{"compound": "ordered AgNa0.5Li0.5ZnSe2", "space_group": "C222, No. 21", "method": "evGW0@PBEsol", "calculated smallest direct gap [eV]": 2.597}
{"compound": "ordered Al0.25Ga0.75Se2", "space_group": "P1, No. 1", "method": "rVV10", "hole mass (harmonic mean over directions) [m_e]": 1.062, "shear modulus (Hill average) [GPa]": 12.08, "Young's modulus (Hill average) [GPa]": 30.94, "highest zone-centre vibration of the computed cell [cm⁻¹]": 390.4, "energy of mixing from GaSe2 and AlSe2 in the P-1 structure [meV/atom]": 1.105, "Poisson's ratio (Hill average)": 0.281}
{"compound": "ordered Mg0.25Cd0.75S", "space_group": "P3m1, No. 156", "method": "r2SCAN", "lowest optical phonon at the zone centre (negative if imaginary) [cm⁻¹]": 35.75}
{"compound": "Sc2InN3", "space_group": "Immm", "system": "-0.8% biaxial strain in the (010) plane", "method": "PBEsol", "remark": "without LO-TO splitting", "highest zone-center phonon frequency [cm-1]": 565}
{"compound": "W2ZnSi3", "space_group": "P4mm, No. 99", "method": "PBEsol", "bulk modulus [GPa]": 207}
{"compound": "ScAu2Zn", "space_group": "P4/mmm, No. 123", "method": "r2SCAN", "resistivity times mean free path, ρλ (in the basal plane) [10⁻¹⁶ Ω m²]": 10.78, "resistivity times mean free path, ρλ (along c) [10⁻¹⁶ Ω m²]": 10.40}
{"compound": "Sn3Cu2In", "space_group": "P-6m2, No. 187", "method": "HSE06", "remark": "doubtful: it includes the strain energy of another functional's geometry", "formation energy [eV/atom]": 0.18}
{"compound": "NaLi3TiS4", "space_group": "P-43m, No. 215", "method": "M08-SO", "calculated band gap [eV]": 6.14}